NiCoFe in I4mm, +2% biaxial strain in the (100) plane / LDA / N(E) within ~0.2 eV of EF: 1.239 states/eV per atom / average Fermi velocity: 2.462 10⁵ m/s / electron spin polarization in an energy window around EF: -65.76 % / maximum atom-resolved spin moment: 2.502 μ_B